Relaxed structures from a DFT study of Fe on Ga's site at the Sb core of the 90° Shockley partial in GaSb (F-43m)

They can include metastable forms and reference structures, such as a clean host or a free molecule. Learned potentials proposed many of the starting structures, and made any amorphous part.

The defect in the dipole's cell (FeGa287Sb288, charge -1, net moment 4 μB), relaxed in r2SCAN:
576
Lattice="21.2393 -21.3152 0.0118 23.7565 21.3152 -0.032 0 0 17.3492" pbc="T T T"
Sb 22.113 -18.208 0.012
Ga 24.588 -17.309 0.011
Sb 16.96 -14.652 0.007
Sb 24.485 -14.652 0.007
Ga 19.47 -13.759 0.011
Ga 26.952 -13.716 0.001
Sb 11.88 -11.096 0.021
Sb 19.439 -11.094 0.008
Sb 26.922 -11.074 -0.001
Ga 21.949 -10.209 0.005
Sb 29.437 -7.555 -0.006
Sb 21.986 -7.548 0.007
Ga 24.494 -6.655 0.002
Ga 31.928 -6.683 0.015
Ga 9.304 -6.618 0.017
Ga 16.984 -6.647 0
Sb 39.214 -4.117 -0.01
Sb 9.213 -3.954 0.018
Sb 24.618 -3.994 0.002
Sb 31.997 -4.032 0.013
Ga 4.147 -3.1 0.018
Ga 19.659 -3.109 0
Ga 27.13 -3.092 -0.008
Sb 20.014 -0.461 0.001
Ga 1.226 0.448 0.035
Sb 38.311 3.03 -0.015
Sb 22.854 3.102 -0.003
Sb 15.515 3.233 -0.001
Ga 33.066 3.934 0.045
Ga 25.379 4.009 -0.005
Ga 40.806 3.997 -0.017
Ga 17.994 4.053 0.001
Sb 33.088 6.623 0.03
Sb 18.065 6.686 0.005
Sb 25.5 6.667 -0.003
Ga 28.022 7.549 0.001
Ga 35.624 7.522 -0.008
Ga 20.55 7.561 -0.003
Sb 20.575 10.206 0.002
Sb 28.062 10.213 -0.002
Ga 15.608 11.048 0.025
Ga 23.061 11.107 -0.007
Ga 30.579 11.103 0.012
Sb 23.023 13.762 -0.009
Sb 30.555 13.772 -0.005
Ga 18.057 14.565 -0.009
Ga 25.514 14.657 -0.012
Sb 25.409 17.314 -0.019
Ga 20.402 18.181 -0.015
Sb 3.77 -0.446 0.1
Ga 8.599 0.431 0.077
Sb 15.582 13.683 0.065
Ga 34.496 -3.208 0.193
Ga 14.948 0.674 0.341
Sb 35.033 -0.624 0.655
Ga 12.659 0.662 1.338
Sb 37.631 -0.669 1.949
Sb 13.23 -3.859 2.002
Sb 11.875 3.153 2.022
Sb 30.626 -11.096 2.143
Ga 13.175 -6.548 2.094
Ga 15.86 -3.046 2.142
Sb 31.121 -0.493 2.116
Ga 26.286 0.459 2.09
Ga 42.501 0.464 2.133
Ga 7.027 4.056 2.12
Ga 14.285 4.147 2.132
Ga 9.414 7.592 2.095
Ga 24.12 18.195 2.148
Sb 18.371 -18.199 2.171
Ga 20.862 -17.299 2.179
Sb 20.745 -14.645 2.175
Sb 28.187 -14.621 2.152
Ga 15.648 -13.804 2.177
Ga 23.238 -13.758 2.172
Sb 15.648 -11.112 2.17
Sb 23.199 -11.102 2.17
Ga 33.126 -10.281 2.158
Ga 10.623 -10.161 2.193
Ga 18.172 -10.212 2.18
Ga 25.689 -10.203 2.171
Sb 33.117 -7.657 2.164
Sb 25.718 -7.551 2.169
Sb 10.635 -7.463 2.18
Sb 18.213 -7.537 2.186
Ga 20.741 -6.66 2.177
Ga 28.213 -6.669 2.16
Sb 5.456 -3.965 2.195
Sb 20.869 -3.996 2.183
Sb 28.313 -4.014 2.16
Ga 38.015 -3.276 2.179
Ga 23.397 -3.095 2.167
Ga 30.809 -3.147 2.179
Ga 7.964 -3.019 2.231
Sb 16.414 -0.431 2.243
Sb 23.733 -0.445 2.151
Ga 18.906 0.445 2.202
Ga 5.082 0.459 2.249
Sb 4.591 3.102 2.168
Sb 19.147 3.1 2.172
Sb 26.634 3.107 2.153
Ga 36.914 3.837 2.156
Ga 21.644 3.998 2.169
Ga 29.206 3.967 2.157
Sb 29.294 6.644 2.162
Sb 36.879 6.555 2.152
Sb 21.763 6.653 2.166
Sb 14.35 6.756 2.168
Ga 31.836 7.516 2.209
Ga 16.845 7.56 2.174
Ga 24.261 7.56 2.166
Sb 16.854 10.191 2.188
Sb 24.304 10.22 2.165
Sb 31.865 10.21 2.181
Ga 19.332 11.081 2.172
Ga 26.809 11.117 2.164
Sb 19.293 13.724 2.173
Sb 26.787 13.78 2.161
Ga 21.764 14.635 2.161
Ga 29.295 14.686 2.167
Sb 21.654 17.287 2.151
Sb 23.768 20.852 2.157
Ga 35.592 -6.807 2.275
Sb 34.269 3.001 2.273
Sb 35.567 -4.18 2.374
Sb 7.674 -0.355 2.414
Ga 33.588 0.406 2.597
Sb 12.669 -0.379 3.87
Ga 12.081 -2.974 4.226
Ga 29.883 0.446 4.233
Ga 38.663 0.438 4.201
Ga 10.669 4.109 4.221
Sb 10.653 6.737 4.249
Sb 22.119 -18.204 4.347
Ga 24.595 -17.305 4.349
Sb 16.964 -14.657 4.341
Sb 24.477 -14.656 4.342
Ga 19.475 -13.765 4.342
Ga 26.955 -13.766 4.335
Sb 19.445 -11.103 4.341
Sb 26.906 -11.121 4.335
Ga 14.393 -10.162 4.328
Ga 21.954 -10.217 4.339
Ga 29.388 -10.249 4.319
Sb 21.991 -7.558 4.338
Sb 29.384 -7.618 4.329
Sb 14.411 -7.466 4.302
Ga 31.885 -6.843 4.332
Ga 24.494 -6.657 4.335
Sb 31.886 -4.227 4.328
Sb 24.615 -4.001 4.331
Ga 19.624 -3.087 4.348
Ga 27.121 -3.106 4.325
Sb 27.391 -0.452 4.301
Sb 41.237 -0.467 4.254
Ga 1.243 0.458 4.326
Sb 15.434 3.099 4.276
Sb 22.868 3.102 4.333
Sb 38.31 3.085 4.314
Sb 8.202 3.229 4.323
Ga 17.92 3.982 4.334
Ga 25.394 4.005 4.324
Ga 40.831 3.996 4.305
Sb 18.034 6.635 4.34
Sb 25.514 6.67 4.327
Ga 20.523 7.527 4.334
Ga 35.628 7.501 4.331
Ga 13.126 7.601 4.335
Ga 28.038 7.563 4.325
Sb 13.118 10.224 4.34
Sb 20.561 10.178 4.334
Sb 28.088 10.237 4.327
Ga 23.045 11.091 4.334
Ga 30.61 11.151 4.338
Sb 23.012 13.747 4.33
Sb 30.62 13.839 4.329
Ga 25.501 14.643 4.326
Sb 25.387 17.299 4.319
Ga 20.413 18.197 4.317
Sb 11.881 -11.11 4.353
Ga 16.958 -6.609 4.352
Ga 9.389 -6.496 4.358
Sb 39.225 -4.083 4.368
Sb 17.049 -3.936 4.362
Sb 9.414 -3.786 4.359
Ga 4.114 -3.113 4.351
Sb 3.754 -0.455 4.35
Sb 19.992 -0.441 4.423
Ga 15.154 0.428 4.391
Ga 22.542 0.451 4.358
Sb 30.435 3.065 4.355
Sb 33.089 6.592 4.403
Ga 15.62 11.033 4.366
Sb 15.604 13.658 4.406
Ga 18.058 14.588 4.351
Ga 34.299 -3.287 4.54
Ga 33.061 3.892 4.455
Ga 8.789 0.662 4.688
Sb 33.804 -0.695 5.07
Ga 11.071 0.652 5.691
Sb 31.152 -0.667 6.263
Sb 37.672 -0.507 6.437
Ga 42.498 0.453 6.422
Sb 11.816 3.142 6.369
Ga 9.425 7.575 6.439
Sb 18.353 -18.208 6.513
Ga 20.849 -17.311 6.516
Sb 20.735 -14.653 6.517
Sb 28.185 -14.612 6.52
Ga 23.231 -13.769 6.514
Ga 15.7 -13.748 6.51
Sb 15.673 -11.076 6.494
Sb 23.188 -11.112 6.512
Sb 30.63 -11.103 6.485
Ga 10.624 -10.17 6.522
Ga 18.194 -10.199 6.508
Ga 25.678 -10.219 6.502
Ga 33.117 -10.248 6.52
Sb 25.699 -7.57 6.506
Sb 33.11 -7.623 6.53
Sb 10.635 -7.472 6.522
Sb 18.231 -7.536 6.503
Ga 20.756 -6.659 6.506
Ga 28.193 -6.708 6.501
Ga 13.17 -6.554 6.493
Sb 28.258 -4.065 6.503
Sb 5.429 -3.998 6.509
Sb 20.883 -4.001 6.501
Sb 13.218 -3.862 6.482
Ga 30.749 -3.269 6.48
Ga 37.966 -3.173 6.511
Ga 23.41 -3.101 6.502
Ga 7.924 -3.046 6.506
Sb 23.757 -0.454 6.514
Ga 26.265 0.476 6.492
Sb 4.589 3.115 6.509
Sb 19.122 3.089 6.507
Sb 26.617 3.121 6.502
Ga 14.302 4.004 6.462
Ga 21.634 3.983 6.498
Ga 29.17 4.004 6.494
Ga 37.04 3.98 6.524
Ga 7.036 4.068 6.52
Sb 21.756 6.643 6.501
Sb 14.327 6.654 6.483
Sb 29.28 6.67 6.503
Sb 36.947 6.651 6.501
Ga 16.815 7.523 6.51
Ga 24.258 7.545 6.496
Ga 31.819 7.544 6.538
Sb 16.842 10.164 6.532
Sb 24.3 10.205 6.498
Sb 31.859 10.227 6.514
Ga 19.327 11.052 6.504
Ga 26.805 11.098 6.495
Sb 19.302 13.696 6.503
Sb 26.776 13.76 6.491
Ga 21.764 14.64 6.497
Ga 29.279 14.66 6.49
Sb 21.66 17.298 6.49
Ga 24.13 18.206 6.489
Sb 23.805 20.868 6.467
Ga 35.599 -6.802 6.581
Ga 15.813 -3.007 6.555
Sb 7.334 -0.431 6.611
Ga 18.677 0.448 6.582
Ga 4.853 0.453 6.557
Sb 34.517 3.058 6.633
Sb 35.569 -4.174 6.65
Sb 16.073 -0.347 6.739
Ga 35.243 0.484 6.95
Sb 11.071 -0.41 8.201
Ga 30.142 0.45 8.548
Sb 14.446 -7.517 8.639
Ga 11.713 -3.002 8.552
Sb 27.554 -0.455 8.596
Sb 41.387 -0.47 8.627
Ga 38.9 0.427 8.563
Sb 30.471 3.094 8.635
Ga 10.683 4.088 8.558
Sb 10.645 6.715 8.607
Ga 13.13 7.557 8.648
Sb 22.112 -18.207 8.688
Ga 24.588 -17.309 8.686
Sb 24.484 -14.652 8.683
Sb 16.968 -14.643 8.686
Ga 19.477 -13.753 8.688
Ga 26.951 -13.718 8.676
Sb 11.881 -11.1 8.695
Sb 19.442 -11.09 8.684
Sb 26.92 -11.076 8.674
Ga 14.404 -10.196 8.668
Ga 21.952 -10.207 8.681
Ga 29.412 -10.206 8.654
Sb 29.431 -7.561 8.67
Sb 21.986 -7.547 8.682
Ga 24.494 -6.656 8.678
Ga 31.923 -6.695 8.692
Ga 9.304 -6.618 8.691
Ga 16.984 -6.647 8.675
Sb 39.21 -4.106 8.656
Sb 9.214 -3.953 8.692
Sb 17.107 -3.986 8.669
Sb 24.615 -3.995 8.677
Sb 31.973 -4.046 8.693
Ga 4.149 -3.099 8.693
Ga 19.659 -3.109 8.675
Ga 27.127 -3.096 8.67
Sb 20.013 -0.462 8.676
Ga 1.23 0.45 8.711
Ga 22.528 0.454 8.659
Sb 8.265 3.109 8.658
Sb 22.853 3.101 8.671
Sb 38.341 3.056 8.685
Sb 15.514 3.233 8.673
Ga 33.077 3.906 8.747
Ga 25.377 4.009 8.669
Ga 40.837 4.01 8.667
Ga 17.993 4.053 8.675
Sb 33.094 6.604 8.696
Sb 18.065 6.685 8.679
Sb 25.498 6.667 8.671
Ga 35.628 7.516 8.672
Ga 20.55 7.559 8.671
Ga 28.02 7.55 8.673
Sb 13.124 10.184 8.658
Sb 20.577 10.203 8.675
Sb 28.062 10.214 8.671
Ga 15.609 11.046 8.7
Ga 23.061 11.106 8.667
Ga 30.578 11.107 8.681
Sb 15.585 13.681 8.743
Sb 23.025 13.761 8.665
Sb 30.554 13.775 8.667
Ga 18.056 14.571 8.66
Ga 25.516 14.657 8.662
Sb 25.412 17.314 8.656
Ga 20.404 18.18 8.659
Sb 3.773 -0.445 8.775
Ga 8.599 0.431 8.751
Ga 34.477 -3.258 8.868
Ga 14.949 0.673 9.016
Sb 34.993 -0.678 9.376
Ga 12.659 0.662 10.013
Sb 37.629 -0.66 10.609
Sb 13.23 -3.859 10.677
Sb 11.875 3.153 10.697
Sb 28.187 -14.62 10.827
Ga 23.239 -13.757 10.848
Sb 15.649 -11.111 10.847
Sb 23.2 -11.101 10.846
Sb 30.627 -11.096 10.819
Ga 33.126 -10.281 10.835
Ga 25.689 -10.202 10.846
Sb 33.116 -7.656 10.842
Sb 25.718 -7.551 10.845
Ga 28.213 -6.669 10.837
Ga 13.175 -6.548 10.768
Sb 28.312 -4.014 10.838
Ga 38.006 -3.276 10.845
Ga 23.397 -3.095 10.844
Ga 15.86 -3.046 10.817
Sb 31.116 -0.493 10.795
Sb 23.733 -0.445 10.827
Ga 26.285 0.46 10.77
Ga 42.509 0.466 10.818
Sb 4.591 3.102 10.844
Sb 19.147 3.1 10.847
Sb 26.634 3.108 10.824
Ga 21.644 3.997 10.844
Ga 29.204 3.971 10.833
Ga 7.027 4.056 10.796
Ga 14.285 4.147 10.807
Sb 29.292 6.647 10.832
Sb 36.88 6.556 10.835
Sb 21.763 6.653 10.841
Sb 14.35 6.756 10.843
Ga 9.414 7.593 10.771
Ga 16.845 7.559 10.849
Ga 24.261 7.56 10.84
Sb 24.304 10.22 10.839
Sb 31.864 10.214 10.845
Ga 19.332 11.08 10.843
Ga 26.809 11.117 10.838
Sb 19.295 13.723 10.84
Sb 26.788 13.78 10.835
Ga 21.765 14.633 10.834
Ga 29.295 14.686 10.841
Sb 21.657 17.285 10.824
Ga 24.123 18.194 10.822
Sb 23.774 20.852 10.833
Sb 18.376 -18.198 10.859
Ga 20.866 -17.297 10.859
Sb 20.746 -14.644 10.853
Ga 15.649 -13.803 10.856
Ga 10.623 -10.16 10.866
Ga 18.173 -10.211 10.856
Sb 10.636 -7.462 10.854
Sb 18.213 -7.537 10.862
Ga 20.741 -6.659 10.853
Sb 5.457 -3.965 10.87
Sb 20.869 -3.996 10.859
Ga 30.807 -3.147 10.868
Ga 7.964 -3.019 10.905
Sb 16.414 -0.431 10.918
Ga 18.906 0.444 10.877
Ga 5.084 0.459 10.925
Ga 36.919 3.839 10.854
Ga 31.833 7.523 10.868
Sb 16.854 10.191 10.864
Ga 35.592 -6.811 10.953
Sb 34.272 3 10.973
Sb 35.561 -4.183 11.06
Sb 7.676 -0.355 11.089
Ga 33.567 0.415 11.321
Sb 12.669 -0.379 12.545
Ga 12.081 -2.974 12.9
Sb 41.227 -0.473 12.919
Ga 38.64 0.411 12.933
Ga 29.892 0.451 12.921
Ga 10.67 4.108 12.896
Sb 10.653 6.737 12.924
Sb 22.122 -18.204 13.025
Ga 24.597 -17.304 13.026
Sb 16.959 -14.664 13.019
Sb 24.478 -14.655 13.018
Ga 19.47 -13.769 13.019
Ga 26.957 -13.764 13.011
Sb 11.881 -11.106 13.028
Sb 19.443 -11.106 13.017
Sb 26.909 -11.117 13.01
Ga 14.392 -10.159 13.004
Ga 21.952 -10.218 13.015
Ga 29.391 -10.243 12.994
Sb 21.991 -7.558 13.014
Sb 29.39 -7.61 13.005
Sb 14.412 -7.464 12.977
Ga 31.89 -6.827 13.01
Ga 24.494 -6.656 13.011
Ga 16.958 -6.608 13.028
Ga 9.389 -6.496 13.032
Sb 31.906 -4.209 13.011
Sb 39.227 -4.092 13.031
Sb 24.617 -4 13.007
Sb 17.049 -3.936 13.038
Sb 9.414 -3.786 13.034
Ga 4.114 -3.114 13.026
Ga 19.624 -3.086 13.024
Ga 27.123 -3.103 13.004
Sb 3.756 -0.456 13.026
Sb 27.399 -0.45 12.978
Ga 1.246 0.457 13.003
Ga 22.543 0.452 13.035
Sb 15.434 3.099 12.951
Sb 22.868 3.103 13.008
Sb 30.433 3.076 13.025
Sb 38.293 3.064 13.013
Sb 8.203 3.228 12.998
Ga 17.921 3.982 13.009
Ga 25.394 4.005 12.998
Ga 40.812 3.987 12.987
Sb 18.034 6.636 13.015
Sb 25.515 6.67 13.001
Ga 20.524 7.529 13.008
Ga 35.625 7.508 13.012
Ga 13.126 7.601 13.01
Ga 28.039 7.564 12.999
Sb 13.118 10.223 13.015
Sb 20.561 10.18 13.008
Sb 28.088 10.237 13.001
Ga 15.619 11.034 13.041
Ga 23.046 11.091 13.008
Ga 30.61 11.15 13.01
Sb 23.012 13.746 13.004
Sb 30.62 13.838 13.002
Ga 18.059 14.584 13.017
Ga 25.501 14.642 13
Sb 25.386 17.298 12.994
Ga 20.412 18.194 12.988
Sb 19.993 -0.44 13.098
Ga 15.154 0.428 13.066
Ga 33.045 3.942 13.134
Sb 33.078 6.624 13.062
Sb 15.603 13.659 13.085
Ga 34.309 -3.23 13.219
Ga 8.789 0.662 13.364
Sb 33.906 -0.63 13.786
Ga 11.071 0.652 14.367
Sb 31.198 -0.65 14.928
Sb 11.817 3.141 15.044
Sb 37.586 -0.572 15.114
Ga 42.487 0.446 15.095
Ga 14.302 4.004 15.136
Ga 9.425 7.576 15.114
Sb 23.799 20.867 15.139
Sb 18.347 -18.214 15.188
Ga 20.844 -17.313 15.191
Sb 20.733 -14.655 15.191
Sb 28.185 -14.612 15.195
Ga 15.684 -13.756 15.184
Ga 23.23 -13.769 15.189
Sb 15.668 -11.08 15.168
Sb 23.189 -11.112 15.187
Sb 30.631 -11.102 15.16
Ga 10.623 -10.167 15.197
Ga 18.19 -10.202 15.182
Ga 25.68 -10.217 15.177
Ga 33.116 -10.247 15.195
Sb 25.703 -7.567 15.181
Sb 33.112 -7.622 15.204
Sb 10.635 -7.47 15.197
Sb 18.23 -7.538 15.177
Ga 20.754 -6.66 15.18
Ga 28.197 -6.7 15.176
Ga 13.17 -6.552 15.167
Sb 28.272 -4.057 15.178
Sb 5.429 -4 15.184
Sb 20.882 -4.002 15.176
Sb 13.218 -3.861 15.156
Ga 30.762 -3.244 15.157
Ga 37.993 -3.189 15.184
Ga 23.41 -3.101 15.177
Ga 7.924 -3.047 15.181
Ga 15.813 -3.006 15.23
Sb 23.76 -0.454 15.19
Ga 4.854 0.452 15.233
Ga 26.27 0.475 15.169
Sb 4.591 3.115 15.184
Sb 19.124 3.09 15.182
Sb 26.617 3.121 15.177
Ga 36.952 3.949 15.195
Ga 21.635 3.985 15.172
Ga 29.167 4.006 15.169
Ga 7.038 4.068 15.195
Sb 21.757 6.645 15.176
Sb 36.933 6.635 15.177
Sb 14.328 6.653 15.157
Sb 29.279 6.671 15.178
Ga 16.815 7.524 15.184
Ga 24.26 7.545 15.171
Ga 31.816 7.553 15.214
Sb 16.842 10.165 15.207
Sb 24.301 10.205 15.173
Sb 31.857 10.233 15.189
Ga 19.326 11.055 15.178
Ga 26.806 11.097 15.171
Sb 19.3 13.698 15.176
Sb 26.775 13.759 15.167
Ga 21.762 14.64 15.171
Ga 29.28 14.657 15.165
Sb 21.657 17.296 15.164
Ga 24.126 18.205 15.162
Ga 35.595 -6.787 15.256
Sb 35.577 -4.162 15.323
Sb 7.335 -0.432 15.287
Ga 18.677 0.449 15.257
Sb 34.42 3.042 15.273
Sb 16.073 -0.347 15.413
Fe 35.273 0.567 15.681
Sb 11.071 -0.41 16.876
Ga 11.712 -3.003 17.226
Ga 30.16 0.449 17.201
Ga 38.864 0.39 17.21
Ga 10.683 4.088 17.232
Ga 14.404 -10.195 17.342
Ga 29.414 -10.201 17.328
Sb 14.446 -7.516 17.314
Sb 17.107 -3.985 17.344
Sb 27.566 -0.452 17.272
Sb 41.37 -0.473 17.295
Ga 22.528 0.454 17.332
Sb 8.265 3.109 17.332
Sb 30.468 3.098 17.31
Sb 10.645 6.715 17.281
Ga 13.13 7.557 17.322
Sb 13.124 10.184 17.331
